Within DFT-PBEsol, Ru3NiSi8 [Cmmm] (5 GPa) is found to have a volume of 13.8 Å³ per atom.
Within DFT-PBEsol, Zn5S4Se [R3m] (under uniaxial strain of +1% in the [1-100] direction, other dimensions fixed) is found to have a hole mass (harmonic mean over directions) of 0.384 m_e, an energy relative to the unstrained cell of 0.498 meV/atom and a uniaxial stress, positive in tension of 1.133 GPa.
Within DFT-r2SCAN, PbSrZr2O6 [Amm2] (remark: doubtful: it includes the strain energy of another functional's geometry) is found to have a formation energy of -3.19 eV per atom.
Zn2Hg2Se3Te [Pm] (uniaxial strain ε = -2.4% along [100]) was studied in DFT-PBEsol, where its longest distance from Te to its first shell of neighbours equals 2.745 Å and its mean transverse strain equals 0.806 %.